Computed values

HSE06 run on amorphous HfO2 on amorphous InGa3Zn2O8, O atom (bonded to 2 Ga at 1.81 to 1.88 Å and 1 Zn at 1.93 Å; 3.2 Å from the defect's centre; 5.6 Å into the amorphous InGa3Zn2O8 from the other interface) at an O vacancy with added N (charge -1; 6.2 Å into the amorphous InGa3Zn2O8 from the interface) in a stack (remark: one small model of the interface; includes a wider rearrangement of the stack) finished: ground-state IAO charge of O = -0.93 e
ωB97X-D3(BJ) run on gaseous S(NMe2)2⁻, doublet, in loosely held pieces, anion of: bis(dimethylamido)sulfur (remark: the ion is at best metastable) finished: vibrational zero-point energy = 4.390 eV